Calculated properties

tetragonal tin monophosphide / RPBE + Boltzmann transport (remark: the same calculation in r2SCAN missed its lab check) / electron-phonon resistivity at 673 K along [100] 18.2 μΩ·cm / electron-phonon resistivity at 673 K along [001] 161 μΩ·cm / phonon-limited electrical resistivity at 673 K, averaged over directions 25.8 μΩ·cm
zincblende SiGe, vacancy on the Ge sublattice neighboring F at an interstitial site, an ordered alloy, charge -1, spin 1, about Cs symmetry, nucleus: Si with 4 Ge at 2.40 to 2.42 Å, 2.42 Å from the atom with the most spin, mean of 2 alike, the higher in isotropic coupling's size of 2 such / DD-PBE0 on HSE06 geometries (remark: the isotropic part lacks core polarization) / isotropic hyperfine interaction with the ²⁹Si nucleus -11.5 MHz / axial spin-dipolar term b of the ²⁹Si A-tensor (A∥ = a$_{iso}$ + 2b) -2.66 MHz